When Zn2NiSeO6 in C2/c is calculated with HSE06 hybrid DFT (remark: without scattering by spins), the κL along a at 300 K (HSE06, BTE) is 10.34 W/m·K, the κL along b at 300 K (BTE, HSE06) is 13.44 W/m·K, the HSE06 lattice thermal conductivity κ_lat in the c direction at 300 K from the phonon Boltzmann equation is 14.43 W/m·K, the direction-averaged LTC in the isotopically pure limit at 300 K (phonon BTE at the HSE06 level) is 12.95 W/m·K and the phonon thermal conductivity in the direction of highest conductivity at 300 K from HSE06 Boltzmann transport calculations is 14.46 W/m·K.
We ran Boltzmann equation in r2SCAN on Hg2PbGeP4 in I-4 (remark: without scattering by electrons; metallic, and in good metals electrons carry most of the heat; the lattice part leaves out scattering by electrons, so may be too high) and found that its ratio of largest to smallest principal lattice thermal conductivity at 300 K from the phonon Boltzmann equation at the r²SCAN level is 1.07, its worst-direction phonon thermal conductivity kph at 300 K (Boltzmann transport, r2SCAN) is 1.67 W/m·K and its average lattice thermal conductivity at 300 K (r2SCAN) is 1.75 W/m·K.
We ran HSE06 with spin-orbit coupling, on the junction's k-mesh on antiperovskite Ca3BiN in Pm-3m and found that its computed energy gap Eg of the crystal forming the junction (spin-orbit interaction included) is 0.63 eV.
We ran r2SCAN meta-GGA on HoTaC2 in R-3m (remark: 4f moments left out) and found that its magnetization M is 0.00 μB/atom.
When La3Ga3Al2SnO14 in P321 is calculated with r2SCAN meta-GGA, the cell volume per atom is 13.1 Å³ per atom.
We ran r2SCAN meta-GGA on the (10-13) surface of LaSeF in P63/mmc and found that its surface energy σ is 0.76 J m⁻².
When CaSmGa3O7 in Cmm2 is calculated with r2SCAN meta-GGA, the cell volume per atom is 13.4 Å³ per atom.
When Sr2ZnTeO6 in C2/m is calculated with r2SCAN meta-GGA, the cell volume per atom is 12.6 Å³ per atom.
When ScWO4 in Cmmm is calculated with Boltzmann equation in r2SCAN+U, the κC/(κP + κC) at T = 300 K (r2SCAN+U phonon BTE) is 2.00 % and the r2SCAN+U BTE mode-averaged phonon linewidth normalized by frequency at 300 K is 1.60 %.
When SnGe3Te4 in R3m is calculated with r2SCAN+rVV10, the largest principal value of the r2SCAN BTE lattice thermal conductivity tensor at 300 K is 2.51 W/m·K.
We ran r2SCAN+rVV10 on LiTa2Se4 in P-3m1 and found that its G is 38 GPa and its elastic modulus is 94 GPa.
We ran r2SCAN meta-GGA on the (10-2) surface of Eu2SiO4 in P21/c and found that its surface energy σ is 0.84 J m⁻².